First-principles data

Within PBEsol on HSE06 geometries, Zr on C's site in C (space group Fd-3m) (charge +1, spin 1/2, about Cs symmetry, nucleus: C with 4 C at 1.51 to 1.55 Å, 2.19 Å from the atom with the most spin, mean of 2 alike) is found to have an isotropic ¹³C hyperfine coupling constant of 3.65 MHz, a b(¹³C) (where A∥ = a + 2b) of 1.98 MHz and a site spin magnetisation (Voronoi-cell integration) of 0.012 electrons. Mo_Si in β-carborundum (3C polytype, charge 0, spin 1, about Td symmetry, nucleus: C with 4 Si at 1.88 to 1.89 Å, 4.78 Å from the atom with the most spin, mean of 12 alike) was studied in HSE06, where its isotropic ¹³C hyperfine coupling constant equals 1.85 MHz, its b(¹³C) (where A∥ = a + 2b) equals 0.24 MHz, its site spin magnetisation (Voronoi-cell integration) equals 0.003 electrons, its site-projected net spin of s character (PAW sphere) equals 0.001 electrons and its p-projected spin magnetization within the atom's PAW sphere equals 0.001 electrons.